Computed values

Formula, System, Theory, Remark, Result
an O vacancy with added N near the interface of amorphous SiO2 on amorphous InGaZnO4 (model 2), 0.5 Å into the amorphous InGaZnO4 from interface 1, HISS, one site in one model; the passivant doesn't stay bonded at the defect; includes a wider rearrangement of the stack; an unsure charge correction; the same calculation in HSE06 missed its lab check, "E(+5/+4) − EV, with EV of amorphous InGaZnO₄ 1.07 eV"
substitutional W on an Ga site near the amorphous Al₂O₃/amorphous InGaZnO₄ interface, "distance to interface 2 = 0.6 Å, in a-InGaZnO₄, O coordination number 5", TASK, one site in one model; the glass itself may hold the carrier; not converged with the cell's size; an unsure charge correction, "E(+3/+2) − EV, with EV of amorphous InGaZnO₄ 1.99 eV"
O vacancy with 2 Al substituting for 2 neighboring Hf near the a-HfO₂/a-InGaZnO₄ interface, "in the amorphous HfO₂, 5.7 Å away from interface 1", HSE06, one site in one model; the defect moves or rebonds away from this site; involves a charge at which the stack's own anions bond to each other; this method missed its lab check, "E(+3/0) − EV, with EV of amorphous InGaZnO₄ 1.65 eV"